Computed values

Calculations on the reaction Ru(CH2CHCHCH2)(CO)3(g) + 9/16 chd(g) → Ru(s) + 15/16 C6H6(g) + 13/16 CH2CHCHCH2(g) + 3/2 CO2(g) (chd: 1,3-cyclohexadiene) with CCSD(T) with measured sublimation enthalpies yield a reaction enthalpy at 298 K of -0.80 eV.

Calculations on the reaction MoCp(CO)2(NO)(g) + 3 O2(g) → Mo(s) + 3 CO2(g) + HCN(g) + 3 CO(g) + 2 H2(g) with CCSD(T) with measured sublimation enthalpies yield a reaction enthalpy at 298 K of -12.23 eV.

With ωB97M-V with measured sublimation enthalpies, we obtain for the reaction Rh(cod)Cp(g) + 29 N2O(g) → Rh(s) + 13 CO2(g) + 11/2 H2(g) + 29 N2(g) + 3 H2O(g) (cod: 1,5-cyclooctadiene) (remark: this method missed its lab check) a reaction enthalpy at 298 K of -88.51 eV.

With CCSD(T) with measured sublimation enthalpies, we obtain for the reaction IrCp(CO)2(g) + 1/4 CH3OH(g) → Ir(s) + CpH(g) + 9/4 CO(g) a reaction enthalpy at 298 K of 1.19 eV.